DFT results

When O at the Σ3 (112)[1-10] coherent twin boundary in bcc Mo (solute in interstitial positions, 1.37 per nm² of boundary area) is calculated with DFT-r2SCAN, the shortest O-Mo contact is 2.03 Å, the net Bader charge of the O solute atom is -1.29 e and the additional expansion perpendicular to the boundary plane vs. the clean boundary is 0.07 Å.